KScZr₂O₆ (potassium scandium zirconium oxide) (Amm2, orthorhombic) by r2SCAN → theoretical density 4.263 g/cm^3, mean distance to the closest neighbouring atom 2.095 angstrom, a-axis lattice constant 8.225 angstrom, b-axis lattice constant 5.716 angstrom, length of lattice vector c 6.007 angstrom, mean Zr-site bond distance (CN = 6) 2.098 angstrom
Ga₈Te₄Se₃S (P3m1, trigonal) by HSE06@PBE → theoretical lowest direct bandgap 0.773 eV
Pb₆SnS₇ (lead tin sulfide) (R-3, rhombohedral) by PET-OMAD-S (machine-learned potential) → volume per atom 25 Å³ per atom
LiTaO₃ (lithium tantalum oxide) (Pnma, orthorhombic) by r2SCAN → electron band mass 1.08 m_0
PbSnF4 (C2221), -1% biaxial strain in the (010) plane by SCAN → theoretical lowest direct bandgap 3.436 eV [expt.: unstrained PbSnF4 (fluorite, Fm-3m): band gap = 3.5 eV (quenched to room temperature)]
HfMo₃N₄ (hafnium molybdenum nitride) (P-3m1, trigonal), (0001) biaxial strain, ε = -4.5% by r2SCAN → volume per atom 10 Å³ per atom
ZnCdGa₄O₈ (zinc cadmium gallium oxide) (F-43m, cubic), at 7.5 GPa by PBEsol → a-axis lattice constant 8.395 angstrom, theoretical density 6.565 g/cm^3, mean distance to the closest neighbouring atom 1.978 angstrom, minimum first-shell coordination distance d_min of Zn 1.983 angstrom, largest Zn–ligand distance in the first coordination shell 1.983 angstrom, relative volume change -3.780 %
hexagonal K₃Sb by PBEsol (remark: without LO-TO splitting) → highest phonon wavenumber at q = 0 (without LO–TO splitting) 132 cm-1